DFT results

Sr2AgIn8 (space group P4/mmm) by DFT-r2SCAN → reflectance (450 nm) 76 %, reflectance (550 nm) 77 %, reflectance (633 nm) 79 %, reflectance (650 nm) 79 %
ScHfAl6 (space group P4/mmm, No. 123) by DFT-r2SCAN → nearest neighbours (Al–Al) 2.88 Å, nearest neighbours (Hf–Al) 2.88 Å, nearest neighbours (Sc–Al) 2.88 Å